DFT results

We ran r2SCAN meta-GGA on Ba3Pt2Au3 [Cmcm] and found that its unscreened intraband plasma energy is 2.30 eV, its lowest principal unscreened plasma frequency is 1.53 eV, its ħω of the lowest plasmon is 8.04 eV, its solar absorptance of an opaque sample is 56 %, its visible transmittance T_vis at a film thickness of 10 nm is 39 % and its spectral extent of optical hyperbolicity is 0.00 eV. When NaPd3Si2 [Imm2] is calculated with r2SCAN meta-GGA, the unscreened intraband plasma energy is 3.12 eV, the lowest principal unscreened plasma frequency is 2.95 eV, the ħω of the lowest plasmon is 16.44 eV, the −Re(ε)/Im(ε) at a wavelength of 633 nm is 0.26, the solar absorptance of an opaque sample is 47 % and the visible transmittance T_vis at a film thickness of 10 nm is 33 %. We ran r2SCAN meta-GGA on MgCu3Ga3 [R-3] and found that its unscreened intraband plasma energy is 5.61 eV, its lowest principal unscreened plasma frequency is 5.29 eV, its ħω of the lowest plasmon is 14.19 eV, its solar absorptance of an opaque sample is 40 %, its visible transmittance T_vis at a film thickness of 10 nm is 19 % and its spectral extent of optical hyperbolicity is 0.00 eV. When Ba2IrZnN [P4/mmm] is calculated with r2SCAN+rVV10, the unscreened intraband plasma energy is 4.44 eV, the lowest principal unscreened plasma frequency is 4.18 eV, the ħω of the lowest plasmon is 3.93 eV, the transparency window width above the plasmon energy is 0.00 eV, the −Re(ε)/Im(ε) at a wavelength of 633 nm is 0.40 and the solar absorptance of an opaque sample is 44 %. We ran r2SCAN meta-GGA on ScNi3Al2 [P6/mmm] and found that its unscreened intraband plasma energy is 5.29 eV, its lowest principal unscreened plasma frequency is 3.58 eV, its ħω of the lowest plasmon is 17.17 eV, its −Re(ε)/Im(ε) at a wavelength of 633 nm is 0.42, its solar absorptance of an opaque sample is 38 % and its visible transmittance T_vis at a film thickness of 10 nm is 35 %. We ran r2SCAN meta-GGA on Ag5Zn2Ga5 [C2/m] and found that its unscreened intraband plasma energy is 5.96 eV, its lowest principal unscreened plasma frequency is 5.04 eV, its ħω of the lowest plasmon is 11.37 eV, its −Re(ε)/Im(ε) at a wavelength of 633 nm is 1.1, its solar absorptance of an opaque sample is 21 % and its visible transmittance T_vis at a film thickness of 10 nm is 17 %. When CaPdPtIn2 [P4/nmm] is calculated with r2SCAN meta-GGA, the unscreened intraband plasma energy is 4.27 eV, the lowest principal unscreened plasma frequency is 3.75 eV, the ħω of the lowest plasmon is 10.18 eV, the −Re(ε)/Im(ε) at a wavelength of 633 nm is 0.97, the solar absorptance of an opaque sample is 32 % and the visible transmittance T_vis at a film thickness of 10 nm is 38 %. We ran r2SCAN meta-GGA on V4AlSiC2 [P-6m2] and found that its unscreened intraband plasma energy is 3.86 eV, its lowest principal unscreened plasma frequency is 1.42 eV, its solar absorptance of an opaque sample is 47 %, its visible transmittance T_vis at a film thickness of 10 nm is 28 % and its mean imaginary part of the interband dielectric function from 800 to 2500 nm is 29. We ran r2SCAN+rVV10 on Sr6IrAu [C2/m] and found that its unscreened intraband plasma energy is 2.55 eV, its lowest principal unscreened plasma frequency is 2.42 eV, its ħω of the lowest plasmon is 4.83 eV, its transparency window width above the plasmon energy is 0.00 eV, its −Re(ε)/Im(ε) at a wavelength of 633 nm is 0.59 and its solar absorptance of an opaque sample is 43 %. We ran r2SCAN meta-GGA on B2 AuZn [Pm-3m] and found that its unscreened intraband plasma energy is 9.66 eV, its ħω of the lowest plasmon is 11.63 eV, its −Re(ε)/Im(ε) at a wavelength of 633 nm is 0.98, its solar absorptance of an opaque sample is 18 %, its visible transmittance T_vis at a film thickness of 10 nm is 27 % and its mean imaginary part of the interband dielectric function from 800 to 2500 nm is 10. When Ca2Rh5AgB2 [P4/mbm] is calculated with r2SCAN meta-GGA, the unscreened intraband plasma energy is 4.34 eV, the lowest principal unscreened plasma frequency is 2.92 eV, the ħω of the lowest plasmon is 6.16 eV, the solar absorptance of an opaque sample is 42 %, the visible transmittance T_vis at a film thickness of 10 nm is 26 % and the spectral extent of optical hyperbolicity is 0.00 eV. We ran r2SCAN meta-GGA on Fe2RhSi [P4mm] and found that its unscreened intraband plasma energy is 4.25 eV, its lowest principal unscreened plasma frequency is 3.68 eV, its ħω of the lowest plasmon is 20.15 eV, its −Re(ε)/Im(ε) at a wavelength of 633 nm is 0.11, its solar absorptance of an opaque sample is 42 % and its visible transmittance T_vis at a film thickness of 10 nm is 23 %. When Sc2Rh4Ir2B [I4/mmm] is calculated with r2SCAN meta-GGA, the unscreened intraband plasma energy is 5.33 eV, the lowest principal unscreened plasma frequency is 5.21 eV, the ħω of the lowest plasmon is 20.85 eV, the solar absorptance of an opaque sample is 40 %, the visible transmittance T_vis at a film thickness of 10 nm is 23 % and the spectral extent of optical hyperbolicity is 0.00 eV. When Zr4InC2 [R-3m] is calculated with r2SCAN meta-GGA, the unscreened intraband plasma energy is 3.54 eV, the lowest principal unscreened plasma frequency is 1.84 eV, the ħω of the lowest plasmon is 15.89 eV, the solar absorptance of an opaque sample is 49 %, the visible transmittance T_vis at a film thickness of 10 nm is 30 % and the spectral extent of optical hyperbolicity is 0.00 eV. We ran r2SCAN meta-GGA on Cu3Si (tricopper silicide) [Pm-3m] and found that its unscreened intraband plasma energy is 8.23 eV, its ħω of the lowest plasmon is 19.13 eV, its −Re(ε)/Im(ε) at a wavelength of 633 nm is 1.6, its solar absorptance of an opaque sample is 25 %, its visible transmittance T_vis at a film thickness of 10 nm is 38 % and its mean imaginary part of the interband dielectric function from 800 to 2500 nm is 20. We ran r2SCAN meta-GGA on LaPaPt2Ge2 [P-3m1] and found that its unscreened intraband plasma energy is 1.51 eV, its lowest principal unscreened plasma frequency is 0.95 eV, its ħω of the lowest plasmon is 14.88 eV, its solar absorptance of an opaque sample is 51 %, its visible transmittance T_vis at a film thickness of 10 nm is 31 % and its spectral extent of optical hyperbolicity is 0.00 eV. We ran r2SCAN meta-GGA on YIr4Zn8 [I4/mmm] and found that its unscreened intraband plasma energy is 4.98 eV, its lowest principal unscreened plasma frequency is 4.21 eV, its ħω of the lowest plasmon is 14.92 eV, its −Re(ε)/Im(ε) at a wavelength of 633 nm is 0.57, its solar absorptance of an opaque sample is 37 % and its visible transmittance T_vis at a film thickness of 10 nm is 46 %. When CaScIr [P4/nmm] is calculated with r2SCAN meta-GGA, the unscreened intraband plasma energy is 2.54 eV, the lowest principal unscreened plasma frequency is 2.41 eV, the ħω of the lowest plasmon is 10.70 eV, the −Re(ε)/Im(ε) at a wavelength of 633 nm is 0.60, the solar absorptance of an opaque sample is 46 % and the visible transmittance T_vis at a film thickness of 10 nm is 48 %. We ran r2SCAN meta-GGA on MgFePt6 [P4/mmm] and found that its unscreened intraband plasma energy is 5.44 eV, its −Re(ε)/Im(ε) at a wavelength of 633 nm is 0.44, its solar absorptance of an opaque sample is 32 %, its visible transmittance T_vis at a film thickness of 10 nm is 15 % and its mean imaginary part of the interband dielectric function from 800 to 2500 nm is 47. We ran r2SCAN meta-GGA on Hf2ZrBi [P4/mmm] and found that its unscreened intraband plasma energy is 3.51 eV, its lowest principal unscreened plasma frequency is 3.37 eV, its ħω of the lowest plasmon is 17.16 eV, its solar absorptance of an opaque sample is 48 %, its visible transmittance T_vis at a film thickness of 10 nm is 20 % and its spectral extent of optical hyperbolicity is 0.00 eV. When TaPd2Au [Pmmm] is calculated with r2SCAN meta-GGA, the unscreened intraband plasma energy is 5.56 eV, the lowest principal unscreened plasma frequency is 5.16 eV, the ħω of the lowest plasmon is 10.06 eV, the solar absorptance of an opaque sample is 42 %, the visible transmittance T_vis at a film thickness of 10 nm is 20 % and the spectral extent of optical hyperbolicity is 0.00 eV. When CoNi4Zn [P4/mmm] is calculated with r2SCAN meta-GGA, the unscreened intraband plasma energy is 4.89 eV, the lowest principal unscreened plasma frequency is 3.02 eV, the ħω of the lowest plasmon is 11.77 eV, the −Re(ε)/Im(ε) at a wavelength of 633 nm is 0.62, the solar absorptance of an opaque sample is 29 % and the visible transmittance T_vis at a film thickness of 10 nm is 22 %. We ran r2SCAN meta-GGA on ZrAuGaAl [Pmmm] and found that its unscreened intraband plasma energy is 5.18 eV, its lowest principal unscreened plasma frequency is 4.82 eV, its ħω of the lowest plasmon is 15.14 eV, its solar absorptance of an opaque sample is 45 %, its visible transmittance T_vis at a film thickness of 10 nm is 24 % and its spectral extent of optical hyperbolicity is 0.00 eV. When HfZr6Zn2 [P-1] is calculated with r2SCAN meta-GGA, the unscreened intraband plasma energy is 2.50 eV, the lowest principal unscreened plasma frequency is 2.29 eV, the ħω of the lowest plasmon is 16.20 eV, the −Re(ε)/Im(ε) at a wavelength of 633 nm is 0.26, the solar absorptance of an opaque sample is 36 % and the visible transmittance T_vis at a film thickness of 10 nm is 21 %.